First-principles data

Q: What does PBEsol give for ordered Ga0.375Al0.625N (space group P1, #1) (P1 order with 58% unlike pairs)?
A: The energy relative to the Pm order with 50% unlike pairs is -2.367 meV/atom.